First-principles data

[r2SCAN] Ta8NbW2 (C2/m): elastic constant (C44) = 69.2 GPa, elastic constant (C55) = 71.1 GPa, elastic constant (C66) = 67.6 GPa, elastic constant (C15) = -3.4 GPa, elastic constant (C25) = -7.3 GPa, elastic constant (C35) = 0.7 GPa
[r²SCAN+U] PbCrO(BO3) (Pnma): hole mass (along b) = 1.9 m_e, hole mass (along c) = 2.6 m_e, hole mass (along a) = 12 m_e
[r²SCAN+rVV10] Sr2AuBi2 (C2/m): plasma frequency = 1.45 eV, rms Fermi velocity = 4.52 ×10⁵ m/s, resistivity times mean free path = 116 ×10⁻¹⁶ Ω m², lowest plasma frequency = 0.95 eV, highest plasma frequency = 1.68 eV, resistivity times mean free path along best axis = 91.7 ×10⁻¹⁶ Ω m²
[r2SCAN] CePd2Si (Pnma): largest spin moment within a sphere = 0.92 μB, best other order less best altermagnet = -2.3 meV per magnetic atom
[r2SCAN] LiGdCl4 (I41/a): field gradient Vzz (Li) = 0.089 ×10²¹ V/m², field gradient's asymmetry (Li) = 0.00, quadrupole coupling size (Li) = 0.087 MHz, highest NQR line (Li) = 0.043 MHz, field gradient Vzz (Gd) = -0.56 ×10²¹ V/m², field gradient's asymmetry (Gd) = 0.00
[r2SCAN] ZrRuPt2 (P4/mmm): unscreened plasma energy of free electrons = 5.10 eV, least unscreened plasma energy over polarisations = 4.76 eV, lowest plasmon = 13.15 eV, sunlight absorbed by an opaque piece = 41 %, daylight through a 10 nm film = 15 %, width of hyperbolic range = 0.00 eV
[r2SCAN] Sr4Pd3Cu (Pmm2): mean Bader basin volume (Sr) = 21.6 Å³, mean Bader basin volume (Pd) = 34.5 Å³, mean Bader basin volume (Cu) = 29.7 Å³
[r2SCAN] Ta4CuGaC2 (P-6m2): plasma frequency = 3.19 eV, rms Fermi velocity = 3.63 ×10⁵ m/s, resistivity times mean free path = 19.7 ×10⁻¹⁶ Ω m², lowest plasma frequency = 2.51 eV, highest plasma frequency = 3.48 eV, resistivity times mean free path along best axis = 16.5 ×10⁻¹⁶ Ω m²
[r2SCAN] Ni12CuSn3 (P4/mmm): energy of formation = -0.06 eV per atom
[r2SCAN] NaPbGaF6 (P312): mean Bader charge (Na) = 0.90 e, mean Bader charge (Pb) = 1.67 e, mean Bader charge (Ga) = 2.19 e, mean Bader charge (F) = -0.79 e
[HSE06] KHg(SO4)2 (P-3): sizes of the largest moments within atomic spheres (O) = 0.12 μB, sizes of the largest moments within atomic spheres (Hg) = 0.10 μB
[r2SCAN] Mn5Ru (C2/m): field gradient Vzz (Ru) = 1.98 ×10²¹ V/m², field gradient's asymmetry (Ru) = 0.50, quadrupole coupling size (Ru) = 22.0 MHz, highest NQR line (Ru) = 6.32 MHz